DFT results

According to r2SCAN, tetragonal intermetallic IrCu2Ni [I4/mmm, No. 139] (-2.4% biaxial strain parallel to (100)) has a density of states within about 0.2 eV of the Fermi level of 1.169 states/eV per atom, a mean Fermi velocity of 2.385 10⁵ m/s, a spin polarisation near the Fermi level of -55.25 % and a largest spin moment on one atom of 0.574 μB. At the HSE06 level, Fe6SiN2 [P-31m] (at 15 GPa) shows a largest spin moment on one atom of 2.196 μB. At the HSEsol level, tetragonal intermetallic Ti3Mo4 [I4/mmm, No. 139] (-1.6% biaxial strain parallel to (001)) shows a volume of 15 Å³ per atom. According to HSEsol, CaRuC [P4/nmm] has a computed band gap of 0.0 eV. At the r²SCAN+SOC level, rhombohedral Mo2Hf3C2N3 [R3m, No. 160] (at a pressure of 2.5 GPa) shows a density of states within about 0.2 eV of the Fermi level of 0.349 states/eV per atom. According to r2SCAN, tetragonal intermetallic Nd2MnReSn2 [P-4m2, No. 115] (at a pressure of 4.5 GPa) (remark: doubtful: the cell isn't fully relaxed) has a volume of 24 Å³ per atom. Experiment gives unstrained SiC (phase not stated) a density of 3200 kg/m³, or 3.2 g/cm³ (filament). According to HSE06, trigonal SiC [P3m1, No. 156] (+1% [1-100] uniaxial strain) has a lattice constant a of 3.093 Å, a lattice constant c of 12.55 Å, a density of 3.221 g/cm³, a mean distance to the nearest neighbour of 1.884 Å, a shortest distance from C to its first shell of neighbours of 1.883 Å and a longest distance from C to its first shell of neighbours of 1.892 Å. At the PET-OMAD-S (machine-learned potential) level, hexagonal Nb2SiC [P63/mmc, No. 194] shows a lowest optical phonon at the zone centre (negative if imaginary) of 104.7 cm⁻¹.